Compound; Space group; Method; Result
trigonal MgMn(OH)₂Cl₂; No. 156; hybrid DFT (HSE06); sizes of the largest moments within atomic spheres (Mn) 4.22 μB
orthorhombic InTa₄Te₆Se₂; No. 44; hybrid DFT (HSE06); sizes of the largest moments within atomic spheres (Ta) 0.19 μB
monoclinic Li₅NiSi₂O₈; No. 5; hybrid DFT (HSE06); "sizes of the largest moments within atomic spheres (Ni) 2.02 μB; sizes of the largest moments within atomic spheres (O) 0.18 μB"
Ca6Co5O15; C2; hybrid DFT (HSE06); sizes of the largest moments within atomic spheres (Co) 0.97 μB
Ga2CrCl8; C2/m; hybrid DFT (HSE06); sizes of the largest moments within atomic spheres (Cr) 3.48 μB
V2Br5Cl; P1; hybrid DFT (HSE06); sizes of the largest moments within atomic spheres (V) 1.77 μB
Sr2CrVO6; Fm-3m; hybrid DFT (HSE06); sizes of the largest moments within atomic spheres (Cr) 2.34 μB
cubic strontium protactinium oxide Sr₆PaO₈; No. 225; hybrid DFT (HSE06); sizes of the largest moments within atomic spheres (Pa) 0.67 μB
rhombohedral Ti₃NbV₂(PO₄)₆; No. 146; hybrid DFT (HSE06); "sizes of the largest moments within atomic spheres (V) 2.34 μB; sizes of the largest moments within atomic spheres (Ti) 0.70 μB"
monoclinic palladium gold fluoride PdAuF₄; No. 15; hybrid DFT (HSE06); "sizes of the largest moments within atomic spheres (Pd) 0.83 μB; sizes of the largest moments within atomic spheres (F) 0.12 μB"
monoclinic CaCoP₄O₁₂; No. 15; hybrid DFT (HSE06); sizes of the largest moments within atomic spheres (Co) 2.66 μB
monoclinic Co₂ClF₃; No. 12; hybrid DFT (HSE06); sizes of the largest moments within atomic spheres (Co) 2.64 μB
RbBiCuCl6; C2; hybrid DFT (HSE06); sizes of the largest moments within atomic spheres (Cu) 0.68 μB
triclinic strontium copper cobalt oxide Sr₂Cu₂CoO₇; No. 1; hybrid DFT (HSE06); "sizes of the largest moments within atomic spheres (Co) 2.42 μB; sizes of the largest moments within atomic spheres (O) 0.19 μB; sizes of the largest moments within atomic spheres (Cu) 0.17 μB"
orthorhombic lanthanum protactinium selenide La₂Pa₂Se₇; No. 44; hybrid DFT (HSE06); sizes of the largest moments within atomic spheres (Pa) 0.93 μB
triclinic Mn₃V₂Si₃O₁₂; No. 2; hybrid DFT (HSE06); "sizes of the largest moments within atomic spheres (Mn) 4.41 μB; sizes of the largest moments within atomic spheres (V) 1.56 μB"
tetragonal AcRhAsN; No. 129; hybrid DFT (HSE06); sizes of the largest moments within atomic spheres (Rh) 0.20 μB
orthorhombic lanthanum copper titanium selenide La₂CuTiSe₅; No. 36; hybrid DFT (HSE06); sizes of the largest moments within atomic spheres (Ti) 0.81 μB
Mg8V5O16; P1; hybrid DFT (HSE06); sizes of the largest moments within atomic spheres (V) 1.51 μB
triclinic yttrium cobalt oxide Y₅Co₂O₁₂; No. 1; hybrid DFT (HSE06); "sizes of the largest moments within atomic spheres (Co) 1.66 μB; sizes of the largest moments within atomic spheres (O) 0.10 μB"
CsLaCoCl6; C2; hybrid DFT (HSE06); sizes of the largest moments within atomic spheres (Co) 2.70 μB
MnTe2O5; Pbcn; hybrid DFT (HSE06); sizes of the largest moments within atomic spheres (Mn) 4.26 μB
monoclinic francium uranium iodide FrUI₆; No. 5; hybrid DFT (HSE06); sizes of the largest moments within atomic spheres (U) 1.39 μB
trigonal TaVCSe₂; No. 156; hybrid DFT (HSE06); sizes of the largest moments within atomic spheres (V) 0.80 μB